DFT results

Calculations on WNb2Mo4 (#160) with GGA-PBEsol yield a ΔEf of 0.3 eV per atom.
Calculations on ordered Sr0.25Ca0.75O (#221) with WC yield a ΔEf of -2.9 eV per atom.